{"compound": "Sc2NiAl", "space_group": "P4/mmm", "system": "(110) surface, 11.3 Å film", "method": "HSEsol", "remark": "doubtful: it includes the strain energy of another functional's geometry", "specific surface energy [J/m²]": 1.56}
{"compound": "SrMgAg2Zn2", "space_group": "P-3m1", "method": "r²SCAN", "enthalpy of formation [eV/atom]": -0.23}
{"compound": "HfFeZn4", "space_group": "F-43m", "system": "Ta_Hf, on 1 of 4 sublattice sites", "method": "r²SCAN", "remark": "doubtful: the cells may be in different spin or electronic states, so their differences needn't come from the stated change", "ΔV_atom/V_atom [%]": 3.314}
{"compound": "Hf2MnIr", "space_group": "Fm-3m", "system": "Cu_Ir, on 1 of 8 sublattice sites", "method": "DFT-LDA", "D(E) averaged from about 0.4 eV below to about 0.4 eV above E_F [states/eV per atom]": 0.438}